Calculated properties

* aqueous Si–O scission in a SiF3-OSiH3 cluster used to model SiO2 (H2O as the attacking species, H2PO4⁻ as the assisting anion), 3 further explicit waters, etchant at 1 mol/L, associative path: LC-ωPBE-D3(BJ)/SMD//B3LYP-D4 (remark: this method missed its lab check; another of the molecules may react from a side branch more easily) free energy of activation ΔG_act (25 °C, max. rise from reactants or any prior minimum) 51.6 kJ mol⁻¹, base-10 logarithm of the per-bond Eyring rate in s⁻¹ at 25 °C and an etchant concentration of 1 mol L⁻¹ 3.8
* aqueous cleavage of the Si-O bond of Si(OH)3-OH by water (helped by ethylenediamine), 3 further explicit waters, etchant at 1 mol/L, associative path: r2SCAN-D4/SMD//B3LYP-D4 (remark: this method missed its lab check) free energy of activation ΔG_act (25 °C, max. rise from reactants or any prior minimum) 50.4 kJ mol⁻¹, base-10 logarithm of the per-bond Eyring rate in s⁻¹ at 25 °C and an etchant concentration of 1 mol L⁻¹ 4.0
* wet-etch step in which aqueous F⁻ breaks the Ge-O bond of the SiGe cluster model Ge(SiH3)3-OH, 3 further explicit waters, etchant at 1 mol/L, an alternative to the lowest path found, associative path: ωB97M-V/SMD//B3LYP-D4 (remark: this method missed its lab check; rough, as a constrained structure stands in for a saddle) free energy of activation ΔG_act (25 °C, max. rise from reactants or any prior minimum) 81.8 kJ mol⁻¹
* aqueous oxidation of the Si-P bond of Si(OH)3-PH2 (a cluster model of phosphorus-doped silicon) by H2O2, 3 further explicit waters, etchant at 1 mol/L, an alternative to the lowest path found, multistep oxidation: DLPNO-CCSD(T)/CBS//B3LYP-D4 plus ωB97M-V/SMD solvation (remark: this method missed its lab check) free energy of activation ΔG_act (25 °C, max. rise from reactants or any prior minimum) 104.2 kJ mol⁻¹
* rupture of the Si-N bond of Si(NHSiH3)(NH2)2-NH2 (cluster model of silicon nitride) in aqueous solution by the anion HO2⁻ with its O-O bond kept, 3 further explicit waters, etchant at 1 mol/L, associative path: ωB97M-V/SMD//B3LYP-D4 (remark: this method missed its lab check; ωB97M-V's Si-N barriers are far below those from measured etch rates) free energy of activation ΔG_act (25 °C, max. rise from reactants or any prior minimum) 38.9 kJ mol⁻¹, base-10 logarithm of the per-bond Eyring rate in s⁻¹ at 25 °C and an etchant concentration of 1 mol L⁻¹ 6.0, log10 of the dilute-limit bimolecular TST rate constant per bond in M⁻¹ s⁻¹ at 25 °C 6.0
* the aqueous cleavage of the W-O bond of WO2(OH)-OWO2OH (a cluster model of WO3) by HF2⁻, 6 further explicit waters, etchant at 1 mol/L, an alternative to the lowest path found, a path on which the metal first binds the new group: PBE0-D3(BJ)/SMD//B3LYP-D4 (remark: this method missed its lab check; the metal has fewer neighbors than in many solids, so may react far more easily than its film; the metal may hold too few waters; ωB97M-V's barriers on metals are below measured ones; forms with a further bridge, which can be much lower, were left out) free energy of activation ΔG_act (25 °C, max. rise from reactants or any prior minimum) 52.8 kJ mol⁻¹
* Si–Si bond scission in SiH3-SiH3 (Si cluster model) by aqueous OH⁻, 2 further explicit waters, etchant at 1 mol/L, associative path: r2SCAN-D4/SMD//B3LYP-D4 (remark: this method missed its lab check) free energy of activation ΔG_act (25 °C, max. rise from reactants or any prior minimum) 37.8 kJ mol⁻¹, base-10 logarithm of the per-bond Eyring rate in s⁻¹ at 25 °C and an etchant concentration of 1 mol L⁻¹ 6.2
* Ge-N bond-breaking reaction in wet etching of an oxidized germanium nitride surface (modeled as the cluster GeF3-NH2) by aqueous HF2⁻, 3 further explicit waters, etchant at 1 mol/L, an alternative to the lowest path found, associative path: r2SCAN-D4/SMD//B3LYP-D4 (remark: this method missed its lab check; rough, as a constrained structure stands in for a saddle) free energy of activation ΔG_act (25 °C, max. rise from reactants or any prior minimum) 88.0 kJ mol⁻¹
* the aqueous cleavage of the Si-Si bond of SiH(SiH3)F-SiH3 (a cluster model of silicon) by OH⁻ with N(CH3)4⁺, 3 further explicit waters, etchant at 1 mol/L, its parts already together, associative path: PBE0-D3(BJ)/SMD//B3LYP-D4 (remark: this method missed its lab check) free energy of activation ΔG_act (25 °C, max. rise from reactants or any prior minimum) 30.9 kJ mol⁻¹, log₁₀(k_TST/s⁻¹) per bond (25 °C, [preassociated etchant] = 1 M) 7.4
* HF2⁻(aq) cleaving the Ge-Ge bond of Ge(OH)-Ge at a corner of a ten-atom germanium cluster capped with H modelling a (111) surface, 3 further explicit waters, etchant at 1 mol/L, associative path: ωB97M-V/SMD//B3LYP-D4 (remark: this method missed its lab check; ωB97M-V's barriers for Ge and SiGe are far above those from measured etch rates) free energy of activation ΔG_act (25 °C, max. rise from reactants or any prior minimum) 130.5 kJ mol⁻¹, base-10 logarithm of the per-bond Eyring rate in s⁻¹ at 25 °C and an etchant concentration of 1 mol L⁻¹ -10.1, log10 of the dilute-limit bimolecular TST rate constant per bond in M⁻¹ s⁻¹ at 25 °C -10.1
* reaction of H3PO4 with WO2(OH)–OWO2OH (model compound for WO3) that cleaves the W–O linkage in aqueous solution, 4 further explicit waters, etchant at 1 mol/L, a path on which the metal first binds the new group: ωB97M-V/C-PCM//B3LYP-D4 (remark: this method missed its lab check; B3LYP-D4 and ωB97M-V disagree, so the saddle may be misplaced; the metal has fewer neighbors than in many solids, so may react far more easily than its film; the metal may hold too few waters; ωB97M-V's barriers on metals are below measured ones; forms with a further bridge, which can be much lower, were left out) free energy of activation ΔG_act (25 °C, max. rise from reactants or any prior minimum) 85.0 kJ mol⁻¹, base-10 logarithm of the per-bond Eyring rate in s⁻¹ at 25 °C and an etchant concentration of 1 mol L⁻¹ -2.1
* the aqueous cleavage of the W-O bond of WO2(OH)-OWO2OH (a cluster model of WO3) by Cl⁻, 3 further explicit waters, etchant at 1 mol/L, a path on which the metal first binds the new group: r2SCAN-D4/SMD//B3LYP-D4 (remark: this method missed its lab check; rough, as its top isn't a saddle; the metal has fewer neighbors than in many solids, so may react far more easily than its film; the metal may hold too few waters; ωB97M-V's barriers on metals are below measured ones; forms with a further bridge, which can be much lower, were left out) free energy of activation ΔG_act (25 °C, max. rise from reactants or any prior minimum) 43.2 kJ mol⁻¹, base-10 logarithm of the per-bond Eyring rate in s⁻¹ at 25 °C and an etchant concentration of 1 mol L⁻¹ 5.2
* Si–O bond cleavage in water of the SiON model cluster Si(NH2)2(OH)–OSiH3 by HF2⁻ accompanied by NH4⁺, 3 further explicit waters, etchant at 1 mol/L, its parts already together, associative path: PBE0-D3(BJ)/SMD//B3LYP-D4 (remark: this method missed its lab check; probably overstates the barrier, as another protonated group would leave first) free energy of activation ΔG_act (25 °C, max. rise from reactants or any prior minimum) 81.0 kJ mol⁻¹, log₁₀(k_TST/s⁻¹) per bond (25 °C, [preassociated etchant] = 1 M) -1.4
* the aqueous cleavage of the Si-H bond of Si(SiH3)2F-H (a cluster model of silicon) by NH2O⁻, 3 further explicit waters, etchant at 1 mol/L, associative path: LC-ωPBE-D3(BJ)/SMD//B3LYP-D4 (remark: this method missed its lab check) largest free energy barrier at 25 °C measured from the reactants or any preceding on- or off-pathway minimum 80.4 kJ mol⁻¹, base-10 logarithm of the per-bond Eyring rate in s⁻¹ at 25 °C and an etchant concentration of 1 mol L⁻¹ -1.3
* aqueous oxidation of the Si-B bond of SiH2(OH)-BH3⁻ (a cluster model of boron-doped silicon) by ClO⁻, 3 further explicit waters, etchant at 1 mol/L, one-step oxidation: ωB97M-V/C-PCM//B3LYP-D4 (remark: this method missed its lab check; continuum solvation is poor at so high a charge; only the oxidant's O transfer was searched, and its Cl transfer may be much faster) free energy of activation ΔG_act (25 °C, max. rise from reactants or any prior minimum) 85.6 kJ mol⁻¹, base-10 logarithm of the per-bond Eyring rate in s⁻¹ at 25 °C and an etchant concentration of 1 mol L⁻¹ -2.2
* Si-N bond breaking by aqueous N(CH3)4⁺/OH⁻ etchant in the Si nitride model cluster Si(NHSiH3)(OH)2-NHSiH3, 3 further explicit waters, etchant at 1 mol/L, its parts already together, associative path: PBE0-D3(BJ)/SMD//B3LYP-D4 (remark: this method missed its lab check; ωB97M-V's Si-N barriers are far below those from measured etch rates) free energy of activation ΔG_act (25 °C, max. rise from reactants or any prior minimum) 60.6 kJ mol⁻¹, log₁₀(k_TST/s⁻¹) per bond (25 °C, [preassociated etchant] = 1 M) 2.2